DFT results

At the mBEEF level, a neutral Ti vacancy (VTi) (site 2 of 2) in Sb2TaTi5 (space group P-4m2) (32-atom simulation cell) shows a DOS near EF (about ±0.4 eV) of 1.221 states/eV per atom. At the hybrid DFT (HSE06) level, Ta3Mo (space group P4/nmm) shows a DOS near EF (about ±0.4 eV) of 0.921 states/eV per atom. At the hybrid DFT (HSE06) level, Pd-site Cd (CdPd) in GaPdRh (space group I4mm) (substitution level 1/9) shows a DOS near EF (about ±0.4 eV) of 0.394 states/eV per atom. According to DFT (PBEsol), a neutral Ag vacancy in L12 AgCu3 (space group Pm-3m) (32-atom cell) has a DOS near EF (about ±0.4 eV) of 0.314 states/eV per atom. According to HSEsol, Th-site Gd (GdTh) in B4Rh4Th (space group P42/nmc) (substitution level 1/4) has a DOS near EF (about ±0.4 eV) of 0.304 states/eV per atom, a spin polarization around the Fermi energy of -0.36 %, a total spin magnetic moment of the cell of 7.072 μ_B and a maximum local spin moment of 7.064 μ_B. At the hybrid DFT (HSE06) level, a neutral Ir vacancy (site 1 of 3) in La2Ir4ZnGe3 (space group P-4m2) (30-atom cell) shows a DOS near EF (about ±0.4 eV) of 0.440 states/eV per atom. At the r2SCAN+SOC level, In-site Al (AlIn) (site 1 of 2) in In6YZn (space group P4/mmm) (substitution level 1/24) shows a DOS near EF (about ±0.4 eV) of 0.454 states/eV per atom. At the HISS level, La5SbSi2 (space group Fmmm) (remark: doubtful: the cells may differ in a second way, such as a distortion that only some of them made, so their differences needn't come from the stated change) shows a DOS near EF (about ±0.4 eV) of 0.962 states/eV per atom. At the DFT (r2SCAN) level, TaFe3 (space group Pm-3m) shows a DOS near EF (about ±0.4 eV) of 0.832 states/eV per atom, a spin polarization around the Fermi energy of -85.31 % and a maximum local spin moment of 1.962 μ_B. According to DFT (PBEsol), a neutral Mg vacancy (VMg) in CrMgPd6 (space group P4/mmm) (32-atom simulation cell) has a DOS near EF (about ±0.4 eV) of 1.062 states/eV per atom, a total spin magnetic moment of the cell of 0.000 μ_B and a maximum local spin moment of 2.874 μ_B. At the HSEsol level, a neutral Al vacancy (Vac_Al) in AlSnV6 (space group Pm-3) (32-atom simulation cell) shows a DOS near EF (about ±0.4 eV) of 0.796 states/eV per atom. According to DFT (r2SCAN), Y substituting for Ag in α′-Ag3In (space group Pm-3m) (1 in 24) has a DOS near EF (about ±0.4 eV) of 0.319 states/eV per atom. At the OFR2 level, AsSn4Te7 (space group P-3m1) shows a DOS near EF (about ±0.4 eV) of 0.447 states/eV per atom. According to HISS, neutral Y on the In site (YIn) in In4SrY3 (space group P4/mmm) (32-atom simulation cell) has a DOS near EF (about ±0.4 eV) of 0.554 states/eV per atom. According to BLYP, Y-site Sr (SrY) (site 1 of 2) in As5PY6 (space group C2/m) (substitution level 1/18) has a DOS near EF (about ±0.4 eV) of 0.169 states/eV per atom. According to DFT (r2SCAN), Ga3Mg2Ni (space group Cmcm) has a DOS near EF (about ±0.4 eV) of 0.320 states/eV per atom.